Computed values

With r2SCAN meta-GGA, we obtain for VRh (space group P4/mmm) a density of 9.53 g/cm3, an energy relative to the most stable decomposition products of 43 meV/atom, a cohesive energy of the solid of 5.46 eV atom⁻¹ and a D(EF) of 1.04 per eV per atom.

Calculations on KLaHf2Te2O12 (space group P-3) with HSE06 hybrid DFT yield a calculated Eg (direct) of 5.06 eV.

Calculations on Lu4NiAu3Pb4 (space group P-43m) with r2SCAN meta-GGA yield an E_form of -0.67 eV atom⁻¹.

Calculations on PrFeGe2O7 (space group P21/c) (ion: Cu, by: interstitial, directions: 1) with a search for hops corrected in HSE06 (with a learned potential, which alone relaxed some or all structures) yield a HSE06 migration barrier of interstitial Cu along the lowest-energy path of 0.77 eV.

With r²SCAN+rVV10, we obtain for Rb4NaVWO4F8 (space group Pmm2) a shear modulus μ of 18 GPa and an E-modulus of 46 GPa.

Calculations on Dy5Mo(BO3)6 (space group P-3) with r2SCAN meta-GGA yield a volume of 11.5 Å³/atom.

Calculations on the (0001) surface of Ba13Au14Bi14 (space group P-3m1) with r2SCAN meta-GGA yield an electron work function of 5.24 eV.

With r2SCAN meta-GGA, we obtain for BaSrWO5 (space group Pnma) a shear modulus μ of 51 GPa and an E-modulus of 130 GPa.

With r2SCAN meta-GGA, we obtain for LaRuSiH (space group P4/nmm) a net spin moment of 0.00 μ_B/atom.

With G₀W₀@r²SCAN, we obtain for Ba2PCl (space group R-3m) a calculated G₀W₀ gap of 2.28 eV.

With r2SCAN meta-GGA, we obtain for a He_i center in MoNiP8 (space group P-31c) a binding energy of an extra helium atom to the host lattice of -2.54 eV, a relaxation volume of one He interstitial of 7.2 Å³ and a difference in total cell magnetic moment (with minus without one interstitial He atom) of 0.00 Bohr magnetons.

Calculations on Li3Nb2VO6 (space group Cmcm) with HSE06 hybrid DFT yield a calculated Eg (direct) of 1.89 eV.

With r²SCAN+U, we obtain for BaFeSi3O9 (space group Cc) a largest local moment of 3.45 Bohr magnetons, a saturation magnetization of 0.25 T and a ferromagnetic stabilization energy relative to the lowest competing magnetic order of 1.1 meV per magnetic atom.

Calculations on K3LiMgAlSbAs2 (space group Ibam) with r²SCAN+rVV10 yield a volume of 26.7 Å³/atom.

Calculations on HgSc2Se2S2(0001) surface (space group P-3m1) with r²SCAN+rVV10 yield an E_vac − E_VBM of 6.78 eV.

With r²SCAN+U, we obtain for Ba2HfTiO6 (space group Fm-3m) a net spin moment of 0.00 μ_B/atom.

With r2SCAN meta-GGA, we obtain for GaAl5O9 (space group P3c1) a K0 of 253 GPa.

With r2SCAN meta-GGA, we obtain for Sc2Fe3Co (space group P-43m) a shear modulus μ of 72 GPa and an E-modulus of 181 GPa.

Calculations on Mg3In28CrN32 (space group P1) with r2SCAN meta-GGA yield a density of 6.47 g/cm3, an energy relative to the most stable decomposition products of 34 meV/atom and a cohesive energy of the solid of 3.74 eV atom⁻¹.

Calculations on a neutral O vacancy in fergusonite YNbO4 (space group C2/c) with DFT-LDA yield a ΔM_tot per vacancy of 0.00 Bohr magnetons.

Calculations on As2SeS2 (space group P2_1/c) with r²SCAN+rVV10 yield a net spin moment of 0.00 μ_B/atom.

With r2SCAN meta-GGA, we obtain for GaIr2O6(100) surface (space group P4_2/mnm) a surface energy of 1.96 J m⁻².

Calculations on Na2Ba4O5 (space group P-1) with r²SCAN+rVV10 yield a net spin moment of 0.00 μ_B/atom.

With r2SCAN meta-GGA, we obtain for Pt5Ga3(201) surface (space group Cmmm) (remark: perhaps lowered by a distortion) a surface energy of 1.37 J m⁻².